Simulation summary

Task: estimate the GGA-PBEsol result for rhombohedral Al4AgCo2Ir [R-3m].
Answer: elastic constant C33 292.4 GPa, elastic constant C44 35.83 GPa, Poisson's ratio (Hill average) 0.414, longitudinal speed of sound in a polycrystal 5.123 km/s, transverse speed of sound in a polycrystal 1.967 km/s and elastic Debye temperature 282.7 K

Task: estimate the GGA-PBEsol result for orthorhombic Ni5Pt6Co [Cmmm].
Answer: lattice constant a 3.783 Å, lattice constant b 11.38 Å, lattice constant c 7.177 Å, density 16.37 g/cm³, mean distance to the nearest neighbour 2.600 Å and shortest distance between two atoms 2.588 Å